Computed values

[r2SCAN+rVV10] Tl3ErSb2S6 (space group C2/m): Er–S nearest-neighbor distance = 2.72 angstrom, Sb–S nearest-neighbor distance = 2.75 angstrom, Tl–S nearest-neighbor distance = 3.17 angstrom
[r2SCAN] MgPdIn2 (space group Cmcm): Pd–In nearest-neighbor distance = 2.75 angstrom, Mg–Pd nearest-neighbor distance = 2.81 angstrom
[r2SCAN] Ba2 Cu3 Eu1 O7 (space group Pmmm): Cu–O nearest-neighbor distance = 1.85 angstrom, Eu–O nearest-neighbor distance = 2.42 angstrom, Ba–O nearest-neighbor distance = 2.74 angstrom
[r2SCAN] NbFeB4 (space group Pbam): nearest-neighbour spacing d(B–B) = 1.66 angstrom, Fe–B nearest-neighbor distance = 2.10 angstrom, Nb–B nearest-neighbor distance = 2.44 angstrom
[r2SCAN] Cu1 Hf4 N2 (space group Cmcm): Hf–N nearest-neighbor distance = 2.24 angstrom, Hf–Cu nearest-neighbor distance = 2.62 angstrom
[r2SCAN] Cu2 Pd1 Sn1 (space group P4/mmm): Cu–Pd nearest-neighbor distance = 2.75 angstrom, Cu–Sn nearest-neighbor distance = 2.75 angstrom
[r2SCAN] Ba1 F6 Rh1 (space group R-3): Rh–F nearest-neighbor distance = 1.91 angstrom, Ba–F nearest-neighbor distance = 2.67 angstrom
[r2SCAN] Mg3 Ru1 (space group Pmmn): Mg–Ru nearest-neighbor distance = 2.77 angstrom, nearest-neighbour spacing d(Mg–Mg) = 2.83 angstrom